Calculated properties

Task: estimate the r2SCAN result for Na3Sn (space group I4/mmm).
Answer: theoretical E_gap 0.00 eV

Task: estimate the r2SCAN result for Br3 Rb1 Sr1 (space group Cmcm, No. 63).
Answer: theoretical density 3.68 g/cm^3, energy relative to competing phases 6 meV atom⁻¹ and E_coh 3.57 eV per atom